Simulation summary

Calculations on SrNiCuZn [R3m, rhombohedral] with r2SCAN meta-GGA yield an average volume per atom of 19.9 Å^3/atom.
Calculations on Sc₃RhIr₂Sn₃ [P6̄2m, hexagonal] with r2SCAN meta-GGA yield a width of the hyperbolic region of 0.28 eV and a ⟨ε_2^inter⟩ (800–2500 nm) of 12.
Calculations on Y₄Ti₃GeO₁₄ [R3̄m, rhombohedral] with r2SCAN meta-GGA yield a distance between the nearest germanium and oxygen atoms of 1.90 Å, a distance between the nearest titanium and oxygen atoms of 1.96 Å and a distance between the nearest yttrium and oxygen atoms of 2.18 Å.
With r2SCAN meta-GGA, we obtain for Pu3BiH3 [Pm-3n] an unscreened Drude plasma energy of 1.35 eV, a total solar absorptance of an opaque surface of 60 %, a visible light transmission (VLT) through a 10 nm film of 51 % and a ⟨ε_2^inter⟩ (800–2500 nm) of 19.
Calculations on Y₄Pt₃Au [Pmm2, orthorhombic] with r2SCAN meta-GGA yield a N(E_F) of 0.65 per eV per atom.
Calculations on ZrTi₁₂Sn₃ [Pmmm, orthorhombic] with r2SCAN meta-GGA yield a Zr 4d electron count per atom (filled states) of 3.4, an E_F-referenced center of mass of the occupied Zr 4d partial DOS of -1.24 eV, a Ti 3d electron count per atom (filled states) of 2.9, an E_F-referenced center of mass of the occupied Ti 3d partial DOS of -1.23 eV, a Sn 5s electron count per atom (filled states) of 1.4 and an E_F-referenced center of mass of the occupied Sn 5s partial DOS of -8.32 eV.
Calculations on V6RhAu [Pm-3] with r2SCAN meta-GGA yield a N(E_F) of 1.05 per eV per atom.
Calculations on LaInGeS₄ [P2₁, monoclinic] with r2SCAN+rVV10 yield an electron effective mass along b of 0.72 m_0, an electron effective mass at 16° from the a axis of 0.86 m_0 and a m_e* at 16° from the ab-plane normal of 1.6 m_0.
With r2SCAN+U, we obtain for MnCr₂V₃(PO₄)₆ [P1, triclinic] a formation enthalpy of -2.43 eV per atom.
With r2SCAN+U shifted to the HSE06 gap, we obtain for UAm₃O₇ [Cmcm, orthorhombic] a long-wavelength index of refraction of 2.27, a high-frequency dielectric constant ε_∞ of 5.16, a n(589 nm) of 2.48, a static electronic birefringence of 0.127, a birefringence at 589 nm of 0.133 and a direct absorption onset at α = 1 μm⁻¹ of 2.29 eV.
Calculations on Sc₄TiCu₅ [P4/mmm, tetragonal] with r2SCAN meta-GGA yield an average volume per atom of 16.4 Å^3/atom.
Calculations on HfTeO₅ [C2/c, monoclinic] with r2SCAN meta-GGA yield an average volume of hafnium atoms by Bader partitioning of 10.0 Å^3, an average volume of tellurium atoms by Bader partitioning of 8.3 Å^3 and an average volume of oxygen atoms by Bader partitioning of 13.8 Å^3.
With r2SCAN meta-GGA, we obtain for Zr₂Ti₃Ru [R3̄m, rhombohedral] a magnetization M of 0.00 μB/atom.
With r2SCAN meta-GGA, we obtain for Sr₂Au₃ [R3̄m, rhombohedral] a plasma frequency of 3.85 eV, a Fermi-surface rms average of v_F of 5.79 ×10⁵ m/s, a ρ·λ of 21.2 ×10⁻¹⁶ Ω m², a minimum unscreened plasma frequency of 3.83 eV, a plasma frequency along the direction where it is highest of 3.88 eV and a ρλ product along the best axis of 20.3 ×10⁻¹⁶ Ω m².
Calculations on K3YBi2Te6 [C2/m] with r2SCAN+rVV10 yield a m_e* of 0.45 m_0.
With r2SCAN meta-GGA, we obtain for CaPt₂B [P6₂22, hexagonal] a bulk modulus B_0 of 145 GPa.
With r2SCAN+rVV10 shifted to the HSE06 gap, we obtain for AlOBr [Pca2₁, orthorhombic] a direct absorption onset at α = 1 μm⁻¹ of 4.64 eV, a theoretical absorption threshold measured from the band-gap energy of 0.26 eV, a direct absorption onset at α = 10 μm⁻¹ of 6.56 eV, a direct absorption coefficient at 589 nm of 0.00 per μm and a η_max of an ideal 0.5 μm thick solar cell (direct transitions only) of 0.0 %.
With r2SCAN meta-GGA, we obtain for NiTe [R3m, rhombohedral] an unscreened Drude plasma energy of 3.75 eV, a minimum Drude plasma frequency over polarization directions of 2.74 eV, a lowest plasmon energy ħω_pl of 18.40 eV, a plasmonic FOM (−Re ε/Im ε) at 633 nm of 0.39, a total solar absorptance of an opaque surface of 41 % and a visible light transmission (VLT) through a 10 nm film of 28 %.
With r2SCAN shifted to the HSE06 gap, we obtain for Li₃Cd₂RuO₆ [C2/m, monoclinic] a RI (λ = 589 nm, ⊥ ab plane) of 2.24, a refractive index at 589 nm in a direction 35° from the a axis of 2.50 and a n(589 nm) at 35° from the b axis of 2.57.
Calculations on FrAgGeF₆ [P312, trigonal] with r2SCAN with spin–orbit coupling yield a valence-band spin splitting of 5 meV and a SOC-induced conduction-band spin splitting of 0.00 meV.
Calculations on LaIrSi [P6₃/mmc, hexagonal] with r2SCAN meta-GGA yield a L* (CIELAB colour) of 74, a CIE 1976 a* coordinate of 4, a b* coordinate in CIELAB colour space of 0.00 and a CIE 1976 a,b chroma of 4.
Calculations on Ce₂S₃F [Ibam, orthorhombic] with r2SCAN meta-GGA yield an avg. Bader charge (Ce) of 2.07 e, an avg. Bader charge (S) of -1.11 e and an avg. Bader charge (F) of -0.79 e.
With r2SCAN meta-GGA, we obtain for Sr₂Ag₇Sn [P4̄m2, tetragonal] (remark: metallic, and in good metals electrons carry most of the heat) a bulk-to-shear modulus ratio of 5.48, a longitudinal speed of sound of 3.11 km s⁻¹, a transverse sound velocity of 1.19 km s⁻¹, a Debye sound velocity v_D of 1.35 km s⁻¹, a Debye temperature θ_D of 140 K and a minimal lattice thermal conductivity (k_min) of 0.37 W/(m·K).
With r2SCAN meta-GGA, we obtain for ZrIrZn [Cmcm, orthorhombic] a ρλ product along the least favorable axis of 25.7 ×10⁻¹⁶ Ω m².